orthorhombic intermetallic Al6Re [Cmcm, #63], vacant rhenium site / PBEsol + dilute-defect thermodynamics (remark: the same calculation in r2SCAN missed its lab check on diffusion in compounds) / effective formation energy at 300 °C in the stoichiometric crystal: 1.20 eV / effective formation energy at 300 °C with 0.2 at.% excess Al: 0.11 eV / effective formation energy at 300 °C with 0.2 at.% excess Re: 2.75 eV
cubic intermetallic IrAl [Pm-3m, #221], interstitial iridium, Ir-Ir dumbbell on the Ir site, approximately along ⟨101⟩ / PBEsol + dilute-defect thermodynamics (remark: not checked against measurements; pairs of vacancies form at almost no cost in this crystal) / effective formation energy at 300 °C in the stoichiometric crystal: 7.83 eV / effective formation energy at 300 °C with 0.2 at.% excess Al: 7.94 eV / effective formation energy at 300 °C with 0.2 at.% excess Ir: 7.72 eV